Simulation summary

[PBEsol ΔSCF on HSE06 geometries] SiO₂-covered Si(001), O atom (bonded to 2 Si at 1.62 to 1.63 Å with an angle of 148°; 2.0 Å from the defect's centre; 0.7 Å into the Si from the interface) at a Si dangling bond (backed by two Si and one O) with added F (charge 0; 0.7 Å into the Si from the interface) in a stack (remark: atoms' shifts narrowly missed their lab check; one small model of the interface): O 1s CLS vs. the same atom with the defect absent = 0.15 eV, O 1s chemical shift due to initial-state effects, relative to the same atom in the defect-free system = 0.12 eV, O 1s ΔBE, final-state part (with defect minus without, same atom) = 0.03 eV
[r2SCAN+rVV10] amorphous Si3N4 with 4.3 NH2 and 4.3 NH per nm², reaction N-H* + HfCl4 → N-HfCl3* + HCl at a full inhibitor layer of butanal (bound by butanal → C4H8O*; 0.9 per nm²), 1.16 nm² cell (remark: not checked against measurements; from a constrained structure, not a true saddle; its edge-sharing tetrahedra may be unusually reactive; one patch of a glass that a learned potential made; the slab has a lower form): TS energy relative to separated reactants = -1.22 eV, activation energy from the adsorbed state = 0.70 eV, shift of the transition-state energy by the inhibitor, inhibited less uninhibited surface, each at its best site = 0.07 eV
[r2SCAN+rVV10] antipolar Pbca phase of ZrO₂ with Sc substituted on 6.25% of the cation sites and 1.56% of the O sites vacant for charge compensation, in-plane lattice fixed to the polar phase's (111) plane at +3% biaxial strain, most stable orientation of this phase, one Zr₃₀Sc₂O₆₃ special quasirandom structure: cell volume per cation = 34.86 Å3, average in-plane normal stress, (σ_1 + σ_2)/2, tension positive = 9.8 GPa
[r2SCAN] hafnium orthosilicate (I4₁/amd), Zn_Hf center, charge state -2 (remark: such values missed their lab check): initial-state O 1s core-level binding-energy shift relative to the perfect crystal, averaged over 4 atoms 2.1 Å from the defect center = -1.16 eV, initial-state O 1s core-level binding-energy shift relative to the perfect crystal, averaged over 4 atoms 2.4 Å from the defect center = -1.29 eV
[r2SCAN+rVV10] (100) surface of HfF₄ with one extra HfF₄ unit, added Hf atom (originally bonded to 6 F) carrying 3 Br (the surface has 3 F fewer), surface area of 1.52 nm² per cell: atoms-in-molecules (AIM) Bader charge of Hf = 2.56 e, combined Bader charge of the ligands = -1.66 e, outward displacement of the Hf atom = 0.23 Å, shortest Hf-surface bond distance, d_min = 2.04 Å, remaining surface coordination of the Hf atom, ligands excluded = 3
[rev-vdW-DF2] CHC(O)CCHCHC(ads) → CCHCHCCO(ads) + CH(ads) on Rh(211) (remark: not checked against measurements): reaction energy relative to isolated adsorbed species, without coadsorbate interactions = -0.19 eV
[HSE06] (-301) twin grain boundary in monoclinic HfO₂ (remark: not checked against measurements; a lower structure may exist): W_sep = 2.49 J m-2
[r2SCAN+rVV10] free-standing α-Al₂O₃(01-12) thin film (corundum, R-3c, 7 cation layers), clean slab, indexed to a 4.8 × 4.8 × 13.0 Å bulk cell (remark: not checked against measurements): specific surface energy (mean of both faces) = 2.6 J m-2, energy relative to the bulk α (corundum, R-3c) phase = 563.4 meV per cation, vacuum-level difference ΔE_vac between the two sides (absolute value) = 1.88 eV
[r2SCAN+rVV10] 8-formula-unit BaTiO₃ perovskite supercell with 6 Sn substituted for Ti, single SQS, zero stress, space group P4mm (remark: not checked against measurements): ECN of Sn = 6, largest deviation of Sn from its ideal lattice site = 0.02 Å, average distance from Ti to its bonded neighbors = 1.954 Å, min. Ti bond length = 1.821 Å, ECN of Ti = 5.2, largest deviation of Ti from its ideal lattice site = 0.15 Å
[LAK on r2SCAN geometries] amorphous oxide with a metal composition of In:Ga:Zn = 10:1:1, In atom (bonded to 5 O; 3.16 Å from the defect) at an O vacancy (charge +2; the missing O was bonded to 4 In; nearest metals In at 2.1 Å, In at 2.3 Å, In at 2.7 Å, In at 2.9 Å and In at 3.2 Å) (remark: such values missed their lab check, which had only other elements; a learned potential made the glass): C_Q(¹¹⁵In) = 171 MHz
[binary-encounter-Bethe (BEB) theory on Hartree-Fock orbitals with an ωB97M-V threshold] gaseous GeMeI2, name: diiodo(methyl)germanium (remark: not checked against measurements): electron-impact ionisation rate coefficient for Maxwellian electrons at kT = 2 eV = 9.4e-16 m³/s, electron-impact ionisation rate coefficient for Maxwellian electrons at kT = 3 eV = 6.4e-15 m³/s, electron-impact ionisation rate coefficient for Maxwellian electrons at kT = 5 eV = 3.4e-14 m³/s, electron-impact ionisation rate coefficient for Maxwellian electrons at kT = 10 eV = 1.5e-13 m³/s
[r2SCAN ΔSCF] a-InGaZnO₄, Zn atom (with a share of the trapped electrons; neighbours O at 2.02, 2.05 and 2.09 Å; nearest metal Ga at 2.38 Å; 1.51 Å from the defect) at an O vacancy (charge 0; the missing O was bonded to 1 In, 1 Ga and 2 Zn; nearest metals Zn at 1.5 Å, Ga at 2.0 Å, Zn at 2.3 Å, In at 2.9 Å and Ga at 3.3 Å) (remark: not checked against measurements; a learned potential made the glass): Zn 2p core-level shift (CLS) from the mean Zn binding energy in the pristine film = -0.01 eV
[PBEsol on HSE06 geometries] zinc blende boron nitride, V_B center, charge -1, spin 1, about Cs symmetry, nucleus: B with 4 N at 1.49 to 1.58 Å, 3.06 Å from the atom with the most spin (remark: not a gapped ground state in this method): a_iso(¹¹B) = -4.37 MHz, b(¹¹B) (A∥ = a + 2b) = 0.82 MHz, boron-11 quadrupole coupling constant (QCC) = -0.83 MHz, net spin within the atom's Voronoi cell = -0.001 electrons
[ωB97M-V//ωB97X-D3(BJ)] gaseous TaMe2⁺, cation of: dimethyltantalum: ground-state multiplicity = 3
[HSE06 on r2SCAN geometries] a-Ga₂O₃, O atom (bonded to 3 Ga; 2.86 Å from the defect) at an O vacancy holding one H (charge +1; as H on metal; the missing O was bonded to 3 Ga; nearest metals Ga at 1.7 Å, Ga at 1.9 Å, Ga at 2.1 Å, Ga at 3.3 Å and Ga at 3.4 Å) (remark: such values missed their lab check; a learned potential made the glass): oxygen-17 quadrupolar coupling C_Q = 6.65 MHz
[RPBE//rev-vdW-DF2] fragmentation of adsorbed Al(C₂H₅)Cl into AlCl and C₂H₅ adspecies on Al-terminated Al₃Ti(110) (remark: this method puts whole depositions too far uphill): reaction energy relative to isolated adsorbed species, without coadsorbate interactions = 0.36 eV
[PBE0-D3(BJ)] gas-phase reaction Ta(NEt)Cl3 → Ta(NEt)Cl2 + Cl: initial-state Ta-Cl bond length for the ligand that is lost = 2.285 Å, total WMBO to the leaving ligand = 0.96, reciprocal of the compliance constant of the bond that breaks = 267 N/m, q_Bader(leaving ligand) in the reactant = -0.59 e, non-ZPE-corrected dissociation energy to fragments in their unrelaxed geometries = 507 kJ mol⁻¹
[PW6B95-D3(BJ)//ωB97X-D3(BJ)] MoCl₅···cyclo[NHSiH₂NHSiH₂] reactant complex leading to Mo(NHSiH₂NHSiH₂Cl)Cl₄ in the gas phase, doublet; second reactant: a molecular model of a silazane ring of two Si; surface modeled: silicon nitride (remark: not checked against measurements; a structure keeps a stray imaginary mode): enthalpy change from the free reactants at 298 K = -93.6 kJ mol⁻¹
[HSE06] tetragonal BaTiO3 (P4mm), interstitial F (remark: the perfect host is probably unstable at 0 K; a lower state may be missing; the host's gap is unsure; this method missed its lab check): charge-state transition level (+/-) referenced to the VBM = 2.32 eV, charge-state transition level (+/-) under the CBM = 1.05 eV
[transition-state theory on optB88-vdW//r2SCAN+rVV10] clean Ru(0001), reaction Hf(MeCp)2Me(OMe) → C14H19HfO* + H* (by C-H scission; Hf(MeCp)2Me(OMe) = methoxo(methyl)bis(methylcyclopentadienyl)hafnium) at a full inhibitor layer of trimethoxy(propyl)silane (bound by Si(nPr)(OMe)3 → SiC6H15O3* + ½ H2; 1.9 per nm²), lateral cell area 1.57 nm², under 10 Pa of gas (remark: not checked against measurements; a product has no bond to the surface, and might desorb; with estimated vibrations): log10 k_r (reverse reaction, k_r in s⁻¹) at 250 °C = 4.0
[r2SCAN + Boltzmann transport with a constant mean free path] AlPt₂ (Pnma), geometry optimized at the r²SCAN level, axis convention b < a < c (remark: not checked against measurements): orbital contribution to the transverse MR ratio (3-axis avg., B·λ = 100 T·nm) = 1.4 %, orbital contribution to the transverse MR ratio (3-axis avg., B·λ = 1000 T·nm) = 44 %, orbital Δρ_∥/ρ_0 averaged over three axes at Bℓ = 100 T·nm = 0.82 %, orbital Δρ_∥/ρ_0 averaged over three axes at Bℓ = 1000 T·nm = 21 %
[scalar-relativistic LDA] isolated neutral Zn–W atom pair, lowest-energy state found, with respect to the isolated atoms (remark: not checked against measurements): interaction energy ΔE_int at 0.8 Å = 432.0 eV, interaction energy ΔE_int at 0.9 Å = 257.6 eV
[r2SCAN with half a core hole] a-In₂O₃, O atom (neighbours In at 2.08 Å (which has 5 O), In at 2.14 Å (5 O), In at 2.23 Å (5 O), In at 2.26 Å (6 O)), defect-free, melt-quenched sample 3, broadened by 1 eV, energy scale aligned to the experimental peak of ZnO (remark: not checked against measurements; a learned potential made the glass): cross section at the 1st of 3 maxima in the O K-edge NEXAFS spectrum = 1.19 Mb, peak absorption cross section at the oxygen K edge (2nd peak out of 3) = 0.93 Mb, oxygen K-edge X-ray absorption cross section at peak 3 of 3 = 0.40 Mb
[r2SCAN ΔSCF on r2SCAN+rVV10 geometries] α-cristobalite SiO₂(101) surface with 4.9 single silanol groups per nm², C atom (in C3H9O3Si; bonded to 3 H and O; one of 3 alike) of the adsorbed product of the step O-H* + SiPh(OMe)3 → O-Si(OMe)3* + C6H6, adsorbate coverage of 0.61 per nm² (remark: its lab check passed, but had no case like this; the product may have lower forms): C 1s core ionization energy (relative to the vacuum level of the surface with no adsorbate, calibrated using one experimental peak) = 292.42 eV
[PBEsol on r2SCAN+rVV10 geometries] vacuum-separated ZrO₂ (011) slab containing 8 cation planes and constructed from the non-centrosymmetric orthorhombic structure (space group Pca2_1), polar c axis, 1 O replaced by 2 Cl apiece on each surface per 38 Å² cell, faces labeled by the as-cut polarization (remark: not checked against measurements; the film left that phase as it relaxed, and what it became depends on the search; rough, as the bare film leaves this phase): oxygen-to-chlorine substitution energy of the bare film per O replaced by 2 Cl (reactant HCl, byproduct H₂O, negative if favorable) = -1.479 eV
[DD-PBE0 on r2SCAN geometries] interstitial Ca in amorphous SiBCN containing 8% H, Fermi level in the centre of the gap (remark: not checked against measurements; the glass is a bond-switching model; no lower charge was tried; the guest binds to a flaw of the glass in some cells): energetically favoured charge state = 0.00 e
[r2SCAN] O-vacancy defect near the interface between Al₂O₃ and GaN(0001), 2.7 Å into the amorphous Al2O3 from interface 1, the Ga face, (0001), of GaN against Al2O3, total charge 0, reaction: the O vacancy + H2 → 2 H on its cations (remark: one path at one site in one model; the reactants have a lower arrangement; not checked against measurements): E_TS − E_IS = 0.09 eV, energy change of the reaction (products minus reactants) = -1.66 eV
[B2GP-PLYP-D3(BJ)//ωB97X-D3(BJ)] gas-phase dissociative attachment (e + Si(GeH₃)F₃ → GeH₃⁻ + SiF₃) (remark: not checked against measurements): thermochemical threshold E_th(0 K) = 1.87 eV
[ωB97M-V without VV10//ωB97X-D3(BJ)] gaseous Si(NH2), name: amidosilicon: electric dipole moment = 1.94 D
[binary-encounter-Bethe (BEB) theory on Hartree-Fock orbitals with an ωB97M-V threshold] gaseous SbH2(NEtMe), name: (ethylmethylamido)dihydridoantimony (remark: not checked against measurements): total EI cross section (10 eV) = 0.502 Å², total EI cross section (12 eV) = 1.28 Å², total EI cross section (15 eV) = 2.92 Å², total EI cross section (20 eV) = 6.39 Å², total EI cross section (30 eV) = 11.4 Å², total EI cross section (50 eV) = 15.2 Å²
[r2SCAN-D4//ωB97X-D3(BJ)] gaseous isoprene, name: 2-methyl-1,3-butadiene (remark: this method's mean absolute error is over its lab check's limit): VIE = 8.59 eV
[harmonic transition-state theory on rev-vdW-DF2] *CCC → *C2 + *C on RhSi(011) (MnP type, Si-terminated, cell axes b < a < c) (remark: this method missed its lab check on barriers): base-10 logarithm of the forward reaction rate constant in s⁻¹ at 200 °C = -10.6, base-10 logarithm of the forward reaction rate constant in s⁻¹ at 300 °C = -6.4, base-10 logarithm of the forward reaction rate constant in s⁻¹ at 400 °C = -3.5, log10 of the backward rate constant in site⁻¹ s⁻¹ at 300 °C and unit coverages = 1.4